Simulation summary

Cd2PbSiAs4 (space group I-42m)
functional: DFT-PBEsol
DOS within ~0.2 eV of EF: 0.200 states/eV per atom

Hg4CdS3Se2 (space group R3m)
functional: DFT-r2SCAN
enthalpy of formation: -0.17 eV atom⁻¹

TaCo4Au (space group F-43m)
functional: DFT (LDA)
calculated bandgap energy: 0.00 eV

Sb2O3 (space group P63mc)
functional: DFT-HSE06
calculated smallest direct gap: 1.701 eV
hole effective mass (harmonic mean over directions): 0.917 m_e
experiment: Sb2O3 (orthorhombic, Pccn): optical gap = 3.3 eV

Ru2RhNi2Al5 (space group R-3m, no. 166)
functional: DFT-r2SCAN
unit-cell edge length a: 4.151 Å
c: 25.46 Å
crystal density: 7.309 g cm⁻³
mean NN distance: 2.507 Å

FeRhPd2 (space group P4/mmm, no. 123), at the lattice parameters of FeRhNi2
functional: PET-OMat-S (machine-learned potential)
bulk modulus B: 428 GPa

NiAg2Mn2O6 (space group R3, no. 146)
functional: rMS-RPBEl
net magnetization: 0.18 μ_B/atom

XeC2O4F2 (space group C2/m, no. 12)
functional: rVV10
distance from xenon to the closest atom in its first coordination shell: 2.057 Å
largest Xe–ligand distance in the first coordination shell: 2.057 Å

Rb2Ga2PbSn (space group P4mm, no. 99)
functional: PBEsol+D3
remark: doubtful
DOS within ~0.2 eV of EF: 0.418 states/eV per atom

Ag2CdGeS4 (space group I-42m, no. 121)
functional: AM05
enthalpy of formation: -0.29 eV atom⁻¹

MoPd5Te (space group P4/mmm), on the lattice of CrPd5Te
functional: DFT-PBEsol
calculated bandgap energy: 0.00 eV

CoCu3 (space group P4/nmm, no. 129)
functional: BEEF-vdW
remark: doubtful
highest spin moment of any atom: 1.525 μ_B